First-principles data

hexagonal Fe3SnGe2 (P6/mmm, hexagonal); r²SCAN; formation energy from the elements: 0.0 eV atom⁻¹
beta-sodium aluminum dioxide; r²SCAN; formation energy from the elements: -2.8 eV atom⁻¹ [measured: formation enthalpy = -1136 kJ/mol (298 K)]
cubic Au3Zn (Pm-3m, cubic); r²SCAN; formation energy from the elements: -0.1 eV atom⁻¹
tetragonal Ti4ZnGe7 (I-4m2, tetragonal); LDA; formation energy from the elements: -0.5 eV atom⁻¹
hexagonal Mn10Sn3Si3 (P-62m, hexagonal); r²SCAN; formation energy from the elements: -0.1 eV atom⁻¹
tetragonal Pd5PbSe2 (I4/mmm, tetragonal); r2SCAN+rVV10; formation energy from the elements: -0.3 eV atom⁻¹
La31Sc (Pm-3m); r²SCAN; formation energy from the elements: 0.0 eV atom⁻¹
Pt8Ga (I4/mmm); r²SCAN; formation energy from the elements: -0.2 eV atom⁻¹
h-zirconium ruthenium phosphide (P-62m, hexagonal); r²SCAN; formation energy from the elements: -1.2 eV atom⁻¹
rhombohedral Cu3Ir3S8 (R-3m, rhombohedral); r²SCAN; formation energy from the elements: -0.4 eV atom⁻¹
rhombohedral CaAl2As2 (R-3m, rhombohedral); r²SCAN; formation energy from the elements: -0.8 eV atom⁻¹
orthorhombic Ti3C2N (Immm, orthorhombic); r²SCAN; formation energy from the elements: -1.3 eV atom⁻¹
orthorhombic CoIn2 (Fddd, orthorhombic); r²SCAN; formation energy from the elements: 0.0 eV atom⁻¹
Heusler Cu2TiIn (Fm-3m); r²SCAN; formation energy from the elements: -0.2 eV atom⁻¹
orthorhombic SrIn2Se2S2 (Fddd, orthorhombic); r2SCAN+rVV10; formation energy from the elements: -1.3 eV atom⁻¹
Al16Ti7NbO40 (Fmm2); r2SCANh; formation energy from the elements: -3.3 eV atom⁻¹
orthorhombic YNiCu (Cmcm, orthorhombic); r²SCAN; formation energy from the elements: -0.3 eV atom⁻¹
tetragonal La3Cr2N6 (I4/mmm, tetragonal); r²SCAN; formation energy from the elements: -1.2 eV atom⁻¹
rhombohedral HfGa8C7 (R-3m, rhombohedral); HSE06; formation energy from the elements: 0.3 eV atom⁻¹
trigonal Mn3Nb6O11 (P-3m1, trigonal); r²SCAN; formation energy from the elements: -2.4 eV atom⁻¹
orthorhombic V3B4 (Immm, orthorhombic), no spin; r²SCAN; formation energy from the elements: -0.9 eV atom⁻¹ [measured: V3B4 (Immm): formation enthalpy = -486.6 kJ/mol (298 K)]
tetragonal Sr20Au7InO32 (I-42m, tetragonal); r2SCANh; formation energy from the elements: -2.2 eV atom⁻¹
orthorhombic La2AgN (Cmcm, orthorhombic); r2SCANh; formation energy from the elements: -0.9 eV atom⁻¹
Ta9O21(PO4) (I-4); r2SCAN+rVV10; formation energy from the elements: -3.1 eV atom⁻¹